Q: What does HSE06-D3(BJ)//r2SCAN+rVV10 give for the ligand transfer F* + AlCl(CH3)2 → Cl* + AlF(CH3)2, which hands Cl to a top Hf atom (originally bonded to 6 F) on amorphous HfF4 (1.39 nm² cell) (remark: not checked against measurements; a ligand has nearly transferred in the adsorbed state; one site of one small amorphous model)?
A: The pre-reaction adsorption energy, negative for a bound state is -1.80 eV.

Task: estimate the HSE06-D3(BJ)//r2SCAN+rVV10 result for the etch step (*Si)(*SiH)SiF2 + HF(g) → (*SiH)SiF3 + *SiH (HF breaking the Si-Si back bond; once the site has reacted with 1 HF) on Si(110):H (1 H per top Si) (1.25 nm² cell) (remark: not checked against measurements).
Answer: pre-reaction adsorption energy (negative = favorable) -0.25 eV and product energy relative to the separated reactants -1.75 eV